Calculated properties

Formula, Space group, System, Method, Magnetization M [Bohr magnetons per atom]
CoNi2OF4, "Cmc2_1, orthorhombic", -, PBE+U, 0.38
BaMnAsCl, "Cm, monoclinic", "+3.6% biaxial strain in (001), no Poisson relaxation", LDA, 0.00
LaW2MnO8, "P-1, triclinic", -, PBE+U, 0.33
Sr2RuSnO6, "P4/mmm, tetragonal", -, PBEsol, 0.00
CdMnBi2, P4/nmm, -, PW91, 0.00
Ni2RhCo, "Fm-3m, cubic", -, LDA, 0.81
KV4Co3O12, R-3, -, PBE+U, 0.60
SrVBi2, "I4/mmm, tetragonal", biaxially strained by -0.5% in the (001) plane, PBEsol, 0.72